polar orthorhombic (Pca21) HfO2 with In on 18.8% of the cation sites and compensating vacancies on 4.69% of the O sites, stress-free, one quasi-random Hf26In6O61 cell, uniform polarization reversal with the polar and spacer layers swapping roles by r2SCAN meta-GGA (remark: the same calculation in r2SCAN+rVV10 missed its lab check; real films switch at far lower fields) -> intrinsic Ec from the steepest slope of the path (forward) 7.0 MV/cm, theoretical intrinsic coercivity from the steepest slope of the polarization-reversal path, backward 4.1 MV/cm
the gas-phase ion-pair formation e⁻ + AlHCl → AlCl⁺ + H⁻ + e⁻ by B2GP-PLYP-D3(BJ)//ωB97X-D3(BJ) (remark: not checked against measurements) -> thermochemical threshold at 0 K 10.09 eV
α-Al2BaGe2, r2SCAN structure, axes b < a < c by r²SCAN+SOC (remark: its Fermi surface is small, so slight doping could change this greatly) -> resistivity–mean free path product for transport along a, constant-λ approximation 313 ×10⁻¹⁶ Ω m², (ρ₀λ)_b, constant mean free path 175 ×10⁻¹⁶ Ω m², product of bulk resistivity and electron mean free path for current along c, with constant mean free path 657 ×10⁻¹⁶ Ω m², ρ×λ figure of merit (constant mean free path, from the isotropic average of the conductivity tensor) 287 ×10⁻¹⁶ Ω m²
gas-phase dissociative ionization e⁻ + SiMe2I2 → SiMe2I + I⁺ + 2 e⁻ by r²SCAN-D4//ωB97X-D3(BJ) (remark: not checked against measurements) -> thermochemical threshold at 0 K 13.56 eV
R-stacked bilayer MoSe2 halfway between the AbA BcB and AbA CaC stackings, under a vertical pressure of 8 GPa, sites lettered from the bottom, anions in capitals by optB86b-vdW (remark: not checked against measurements; sensitive to the choice of valence shells) -> generalised stacking-fault enthalpy measured from the AbA BcB registry 66.76 meV per unit cell, interlayer spacing d (between the facing atomic planes) 2.749 Å
amorphous TiO2 surface bearing 4.1 OH groups per nm², reaction O-H* + Mo(MeCp)(CO)2(NO) → O-Mo(CO)2(NO)* + MeCpH (Mo(MeCp)(CO)2(NO) = dicarbonyl(methylcyclopentadienyl)(nitrosyl)molybdenum), 1.46 nm² cell, gas at 10 Pa by transition-state theory on rev-vdW-DF2//r²SCAN+rVV10 (remark: not checked against measurements; one patch of a glass that a learned potential made) -> Arrhenius activation energy for product desorption into the gas phase at 250 °C 0.92 eV, common logarithm of k_des in s⁻¹ for the volatile product at 250 °C 8.5
bare Mo(110) surface, reaction MoO2Cl2 → MoO2Cl* + Cl* at a full inhibitor layer of (diethylamino)trimethylsilane (bound by SiMe3(NEt2) → C4H10N* + SiC3H9*; 1.3 per nm²), 1.54 nm² cell, gas at 10 Pa by transition-state theory on r²SCAN+rVV10 (remark: not checked against measurements; a lower path may exist; from a constrained structure, not a true saddle; the inhibitors move aside, over an unknown barrier; the top may be a constrained point on the way into the layer; with estimated vibrations) -> log10 of the net rate per site in s⁻¹ at 250 °C, ignoring competing reactions 3.9, log10 of the net rate per site in s⁻¹ at 400 °C, ignoring competing reactions 3.1, log10 of the net rate per site in s⁻¹ at 550 °C, ignoring competing reactions 2.5
atomic P adsorbed on Ru/Si-terminated CsCl-type RuSi(110) by rev-vdW-DF2 -> net Bader charge of the adsorbate -0.50 e, change in work function due to adsorption of one adsorbate per 0.97 nm² 0.03 eV, wavenumber of the stiffest harmonic adsorbate mode 331 cm^-1
initially bare Al(110), after adsorbing 6.7 S per nm², removal of one surface atom as Al(g), 0.90 nm² cell by RPBE//r²SCAN+rVV10 (remark: not checked against measurements; a rebuilt layer, which a real surface needn't reach; an upper bound) -> ΔE_removal at the most favorable site found, with any ligands drawn from the surface 3.56 eV
an adlayer of CHC on Si/Ti-terminated C54-TiSi2(131) (axes a < b < c), 1.11 nm² cell by RPBE//rev-vdW-DF2 (remark: not checked against measurements; the surface itself rearranges; lies above a mixture of thinner and denser layers in rev-vdW-DF2) -> integral formation energy per adsorbate at 7.2 nm⁻², CH4(g)/H2(g) references 3.88 eV
2-atom Rh cluster on bare Si0.5Ge0.5(100), with buckled dimers (p(2×2)), lowest form found, including any reaction with the surface by DFT (PBEsol) (remark: the same calculation in r2SCAN+rVV10 missed its lab check; an atom lies within the surface; it reacts with the surface, and a lower structure may well be missing) -> E_f/atom, referenced to the bulk metal 0.31 eV, per-atom atomization energy of the supported cluster, to free atoms and the bare surface 6.37 eV
one Mo adatom at the A step of Ir(111), the step with a square microfacet by r²SCAN+rVV10 (remark: this method missed its lab check on metal adatoms) -> adatom adsorption energy at the lower step edge, referenced to the isolated atom (negative if bound) -6.512 eV
surface dissociation step SiClI2* + * → SiI2* + Cl* on Ni/Si-terminated NiSi(111) by harmonic transition-state theory on optB88-vdW//rev-vdW-DF2 (remark: the same calculation in rev-vdW-DF2 missed its lab check on barriers) -> log10 of the forward rate constant in s⁻¹ at 200 °C 10.3, log10 of the forward rate constant in s⁻¹ at 300 °C 10.7, log10 of the forward rate constant in s⁻¹ at 400 °C 11.0
beta-Ga2O3 [C2/m], Zn on Ga's site, charge 0, spin 1/2, on the Ga site with 4 O at a mean 1.84 Å, about Cs symmetry, nucleus: O with 3 Ga at 1.84 to 1.92 Å, 2.78 Å from the atom with the most spin, mean of 2 alike by PBEsol on HSE06 geometries -> Fermi contact hyperfine coupling a_iso of ¹⁷O -0.60 MHz, oxygen-17 anisotropic hyperfine constant b, defined by A∥ = a + 2b -5.28 MHz, CQ(¹⁷O) 6.45 MHz, integrated spin magnetization in the atom's Voronoi volume 0.032 electrons
fcc Cu(100) with a single Ta adatom per supercell, 102 Å² surface cell by PBEsol + Boltzmann transport (remark: the same calculation in r2SCAN missed its lab check) -> 1 - p (0 for a specular surface) 0.633, slope of film resistivity versus inverse thickness per surface, thick-film limit 7.26 μΩ cm nm, diffuse scattering cross-section per defect, σ_diff 64.1 Å², defect-induced increase in the resistivity-thickness product, scaled to a defect density of 1 nm⁻² 7.35 μΩ cm nm
Cl_O in amorphous In-Ga oxide (In:Ga = 1:2), at an O site originally bonded to Ga at 1.83 Å, In at 2.06 Å, In at 2.15 Å by HSE06 hybrid DFT (remark: a learned potential made the glass; not checked against measurements; one site in one model) -> ΔE for filling V_O with ½Cl2 (q = 0 → +1, EF = E_CBM, negative if favorable) -0.94 eV, ΔE for filling V_O with ½Cl2 (q = +2 → +1, EF = E_CBM, negative if favorable) -1.30 eV